{"compound": "Ni₂CuTe₄S₂", "space_group": "Cm", "method": "r2SCAN+rVV10", "density of states within about 0.4 eV of the Fermi level [states/eV per atom]": 0.537}
{"compound": "CoRuPt₂Ni₃", "space_group": "Imm2", "method": "HSE06", "remark": "doubtful: the cell isn't fully relaxed", "density of states within about 0.4 eV of the Fermi level [states/eV per atom]": 0.376, "spin polarisation near the Fermi level [%]": -27.96, "largest spin moment on one atom [μB]": 2.389, "energy of mixing from CoPt3Ni3 and CoRu3Ni3 in the Imm2 structure [meV/atom]": 0.452}
{"compound": "MgLa₂Sn₉", "space_group": "P4/mmm", "system": "neutral Mg-on-Sn antisite (site 2 of 4), 24-site supercell", "method": "BEEF-vdW", "density of states within about 0.4 eV of the Fermi level [states/eV per atom]": 0.555}
{"compound": "Pt₃Al", "space_group": "Pm-3m", "system": "substitutional Ga impurity at the Al site, substituted fraction x = 1/8", "method": "HSE06", "density of states within about 0.4 eV of the Fermi level [states/eV per atom]": 0.493}
{"compound": "PtTe", "space_group": "R-3m", "system": "substitutional Sn impurity at the Te site, substituted fraction x = 1/14", "method": "rVV10", "density of states within about 0.4 eV of the Fermi level [states/eV per atom]": 0.498}
{"compound": "Co₅Ni₃Ag₂", "space_group": "P3m1", "system": "substitutional Rh impurity at the Co site (site 5 of 5), x_Rh = 6.67%", "method": "rMS-RPBEl", "density of states within about 0.4 eV of the Fermi level [states/eV per atom]": 0.806, "spin polarisation near the Fermi level [%]": -60.54, "net spin moment of the cell [μB]": 32.6, "largest spin moment on one atom [μB]": 1.937}
{"compound": "Pd2AuSn4", "space_group": "R-3m", "method": "HISS", "density of states within about 0.4 eV of the Fermi level [states/eV per atom]": 0.294}
{"compound": "CrPt₄Ni₃", "space_group": "C2/m", "method": "PBEsol", "remark": "doubtful: it relaxed to a cell whose proportions differ from the given one's by over 8%", "density of states within about 0.4 eV of the Fermi level [states/eV per atom]": 1.397, "spin polarisation near the Fermi level [%]": 4.60, "largest spin moment on one atom [μB]": 2.113}
{"compound": "HfZnAl₂", "space_group": "P4/mmm", "system": "substitutional Cu impurity at the Zn site, substituted fraction x = 1/8", "method": "HSE06", "density of states within about 0.4 eV of the Fermi level [states/eV per atom]": 0.217}
{"compound": "Sc₁₂FeRu₁₇Sn₆", "space_group": "P-31m", "method": "r2SCAN+rVV10", "density of states within about 0.4 eV of the Fermi level [states/eV per atom]": 0.637, "spin polarisation near the Fermi level [%]": -2.46, "largest spin moment on one atom [μB]": 2.840}
{"compound": "Mg9In2Sn", "space_group": "P4/mmm", "system": "neutral In vacancy, 24-atom cell", "method": "r2SCAN", "density of states within about 0.4 eV of the Fermi level [states/eV per atom]": 0.366}
{"compound": "Ti₃Cu₂Al", "space_group": "P4/mmm", "system": "neutral vacancy on the Al sublattice, 24-site supercell", "method": "TM", "density of states within about 0.4 eV of the Fermi level [states/eV per atom]": 1.232}
{"compound": "CuGa₅", "space_group": "I4/mcm", "system": "substitutional Co impurity at the Cu site, substituted fraction x = 1/4", "method": "PBEsol", "density of states within about 0.4 eV of the Fermi level [states/eV per atom]": 0.259}
{"compound": "Nb3CN2", "space_group": "Cmc21", "method": "vdW-DF-cx", "density of states within about 0.4 eV of the Fermi level [states/eV per atom]": 0.352}
{"compound": "MgAg₆Bi", "space_group": "P-6m2", "method": "PBEsol", "density of states within about 0.4 eV of the Fermi level [states/eV per atom]": 0.330}
{"compound": "YGa₆", "space_group": "P4/nbm", "system": "neutral vacancy on the Ga sublattice (3-fold site), 28-site supercell", "method": "HISS", "density of states within about 0.4 eV of the Fermi level [states/eV per atom]": 0.214}
{"compound": "NiAg₂Al₃", "space_group": "P-6m2", "method": "MVS", "density of states within about 0.4 eV of the Fermi level [states/eV per atom]": 0.288}
{"compound": "anti-ThCr2Si2-type La₂BiO₂", "system": "substitutional Nb impurity at the La site, substituted fraction x = 1/10", "method": "BLYP", "density of states within about 0.4 eV of the Fermi level [states/eV per atom]": 0.314}
{"compound": "V4CrCo", "space_group": "P4/mmm", "system": "neutral O interstitial, 24-atom cell", "method": "PBEsol", "density of states within about 0.4 eV of the Fermi level [states/eV per atom]": 0.978}
{"compound": "RuI₃", "space_group": "P6₃/mcm", "system": "neutral O at an interstitial site, 24-site supercell", "method": "rVV10", "remark": "doubtful: the cells may differ in a second way, such as a distortion that only some of them made, so their differences needn't come from the stated change", "density of states within about 0.4 eV of the Fermi level [states/eV per atom]": 0.747}
{"compound": "Pd₅HgAs", "space_group": "P4/mmm", "system": "substitutional Cu impurity at the Pd site (12-fold site), substituted fraction x = 1/20", "method": "r2SCAN", "density of states within about 0.4 eV of the Fermi level [states/eV per atom]": 0.338}
{"compound": "Ba₄Ga₃Ge", "space_group": "Pmm2", "system": "neutral vacancy on the Ba sublattice (next to 8 Ba, 5 Ga and 2 Ge), 32-site supercell", "method": "PBEsol", "density of states within about 0.4 eV of the Fermi level [states/eV per atom]": 0.875}
{"compound": "HfTiNi4", "space_group": "F-43m", "system": "Co substituting for Ni, 1 in 16", "method": "LDA", "density of states within about 0.4 eV of the Fermi level [states/eV per atom]": 1.159}
{"compound": "Ca₂CuO₃", "space_group": "Immm", "system": "substitutional As impurity at the O site (next to 1 Cu), substituted fraction x = 1/15", "method": "optB88-vdW", "density of states within about 0.4 eV of the Fermi level [states/eV per atom]": 0.238}